Computed values

Q: What does r²SCAN give for monoclinic Nb2AgO6 (P21/c)?
A: The net moment is 0.0 μB/atom.

Task: estimate the r2SCAN+U result for monoclinic AgPuO5P (C2/c).
Answer: net moment 0.5 μB/atom

Task: estimate the r2SCAN+rVV10 result for orthorhombic Mn3K2Se4 (Ibam).
Answer: net moment 0.0 μB/atom

Q: What does r²SCAN give for tetragonal AgPt6Mn (P4/mmm)?
A: The net moment is 0.0 μB/atom.

Task: estimate the r²SCAN result for AcNiPuS4 (P-1).
Answer: net moment 0.0 μB/atom

Task: estimate the r²SCAN result for Zr3Fe8Al (R3m).
Answer: net moment 1.2 μB/atom

Q: What does r2SCAN+rVV10 give for C4H6BCrF5N2 (C2/c)?
A: The net moment is 0.0 μB/atom.

Task: estimate the r2SCAN+U+rVV10 result for trigonal NiCu2RbCl8 (P-3).
Answer: net moment 0.1 μB/atom